First-principles data

Formula & Space group & Theory & Result \\
\hline
Cs$_{2}$TeCl$_{4}$Br$_{2}$ & I4/mmm & PET-OMat-S (machine-learned potential) & isotropic shear modulus μ (Hill approximation) 4.82 GPa; Young's modulus (Voigt–Reuss–Hill average) 12.03 GPa; C$_{11}$ 14.00 GPa; C$_{12}$ 4.50 GPa; C$_{13}$ 5.34 GPa; C$_{33}$ 12.78 GPa \\
OsRuP$_{4}$ & P2/m & SevenNet-0 (machine-learned potential) & isotropic shear modulus μ (Hill approximation) 52.71 GPa; Young's modulus (Voigt–Reuss–Hill average) 143.4 GPa; ν$_{VRH}$ 0.360; polycrystalline longitudinal elastic wave velocity v$_{l}$ 5.580 km/s; S-wave velocity of the polycrystalline material 2.608 km/s; Debye temperature from elastic constants 355.8 K \\